First-principles data

Within DFT-PBE, SiO2 (I4/mcm) is found to have an enthalpy of formation of -2.38 eV per atom. Experiment gives SiO2 (α-tridymite) a formation enthalpy of -3.1406 eV/atom (298 K).
Ca3Fe9O16 (Cm) was studied in r2SCAN+U, where its enthalpy of formation equals -1.98 eV per atom.
Within DFT-PBEsol, Ta2Ni9Be (P-3m1) is found to have a density ρ of 11.08 g/cm3 and a total density of states (TDOS) at EF of 0.12 per eV per atom.
Si3P4 (I-42m) (no spin) was studied in DFT (r2SCAN), where its shear modulus equals 57 GPa and its Young modulus equals 135 GPa.
MgZrF6 (P4_2/mcm) was studied in DFT (r2SCAN), where its cell volume per atom equals 11.1 A^3/atom.
RbAg2As (I4_1/amd) was studied in HSEsol, where its enthalpy of formation equals -0.15 eV per atom.
SrAlSnH (P6_3mc) was studied in DFT (r2SCAN), where its enthalpy of formation equals -0.46 eV per atom.
CeCo2Zn (Fm-3m) was studied in DFT-PBE, where its enthalpy of formation equals -0.08 eV per atom.